First-principles data

Q: What does r2SCAN+rVV10 give for antipolar o-HfO2 (Pbca) with Sn substituted at 6.25% of the cation sites (Hf30Sn2O64 SQS supercell, one configuration, matched to the polar phase's (111) plane at +2% biaxial strain, own lowest-energy orientation)?
A: The ECN(Sn) is 6.8, the average bond length of Sn is 2.145 Å, the ECN(Hf) is 6.8, the average bond length of Hf is 2.150 Å, the ECN(O) is 3.5 and the average bond length of O is 2.148 Å.

Task: estimate the r2SCAN+rVV10 result for perovskite BaZrO3 with 2 Sn for Zr in 8 formula units (one quasi-random cell, stress-free, space group P4/mmm) (remark: not checked against measurements; its symmetry isn't settled).
Answer: effective co-ordination number of tin 6, largest deviation of Sn from its ideal lattice site 0.00 Å, average Zr bond length 2.092 Å, minimum bond length around Zr 2.081 Å, effective co-ordination number of zirconium 6 and largest deviation of Zr from its ideal lattice site 0.00 Å